Calculated properties

formula; symmetry; case; theory; remark; transverse orbital magnetoresistance Δρ/ρ (averaged over three axes, with field times mean free path at 100 T nm) [%]; transverse orbital magnetoresistance Δρ/ρ (averaged over three axes, with field times mean free path at 1000 T nm) [%]; longitudinal orbital magnetoresistance Δρ/ρ (averaged over three axes, with field times mean free path at 100 T nm) [%]; longitudinal orbital magnetoresistance Δρ/ρ (averaged over three axes, with field times mean free path at 1000 T nm) [%]
hcp Cd; P63/mmc; r2SCAN structure; HSE06 + Boltzmann transport with a constant mean free path; not checked against measurements; 1.9; 35; 0.49; 11
BaGa4 intermetallic; I4/mmm; r2SCAN structure; r²SCAN + SOC + Boltzmann transport with a constant mean free path; not checked against measurements; 4.6; 73; 2.7; 30
NbRuB; Pmma; r2SCAN structure, axes b < c < a; LAK + Boltzmann transport with a constant mean free path; not checked against measurements; 1.7; 53; 0.72; 12
Ba3Ge2N2; P21/m; r2SCAN structure, axes b < a < c; LAK + Boltzmann transport with a constant mean free path; "not checked against measurements; without dispersion, so weakly bound layers or chains may lie too far apart"; 1.4; 65; 1.6; 59
Lu3Ni6Si2 (lutetium nickel silicide); Im-3m; r2SCAN structure; r²SCAN + Boltzmann transport with a constant mean free path; not checked against measurements; 5.7; 130; 1.4; 13
CsCl-type OsAl; -; r2SCAN structure; LAK + Boltzmann transport with a constant mean free path; not checked against measurements; 0.41; 14; 0.10; 2.5
Hf3Ni4Ge4 (hafnium nickel germanide); Immm; r2SCAN structure, axes a < b < c; HSE06 + Boltzmann transport with a constant mean free path; not checked against measurements; 1.8; 61; 0.54; 11
Ta6Zn7 intermetallic; R-3m; r2SCAN structure; LAK + Boltzmann transport with a constant mean free path; not checked against measurements; 3.9; 94; 1.7; 28